Compound & Space group & System & Method & Remark & Result \\
\hline
(001) Al₂Sr₃P₄ surface & C2/c, #15 & top layer half a plane of Sr, then AlP, from the bulk band edges & DFT (r2SCAN) & - & EA 2.04 eV \\
AlCuTeSe & Cc, #9 & Se vacancy (VSe) & hybrid DFT (HSE06) & - & (0/+2) level relative to the valence band maximum 0.34 eV; (0/+2) level's depth below the conduction band minimum 1.82 eV; acceptor ionization energy (-1/0) 1.09 eV; (-1/0) level's depth below the conduction band minimum 1.07 eV; (-2/-1) level relative to the valence band maximum 1.61 eV; (-2/-1) level's depth below the conduction band minimum 0.55 eV \\
(110) InSe surface & Pnnm, #58 & top layer Se, then Se and In & r2SCAN+rVV10 & - & computed band gap energy at the crystal face 0.88 eV \\
V₀.₂₅Cr₀.₇₅O₂ & Pmma, #51 & statistically disordered mixed crystal & r2SCAN+U & The cell didn't keep the structure that is given, since the atoms of one kind of site moved 0.10 Å together, so its values are those of a distorted form & site-averaged size of the atomic-sphere spin moment on chromium 2.04 μ_B; site-averaged size of the atomic-sphere spin moment on vanadium 0.31 μ_B; site-averaged size of the atomic-sphere spin moment on oxygen 0.11 μ_B \\
(001) Zn₃CdSe₄ surface & Amm2, #38 & top layer half a plane of CdZn, then Se, from the bulk band edges & hybrid DFT (HSE06) & - & EA 3.65 eV \\
(112̄0) OsScGe surface & P6̄2m, #189 & top layer 2 Os, then 3 Ge & DFT (r2SCAN) & - & work function φ 4.55 eV \\
cubic antiperovskite SnBa₃O & - & dilute Co impurity & r2SCAN+rVV10 & it replaces Sn & solution energy at the solubility limit 1.76 eV; solute-induced volume change -1.2 Å³ per solute atom; magnetic moment m of the solute 1.8 μ_B \\
CuZn2GaTe4 & I-42m & (101) surface, ending in half a plane of Cu over Te & r2SCAN+rVV10 & - & out-of-plane displacement of outer copper atoms (positive away from the slab centre) -0.97 Å \\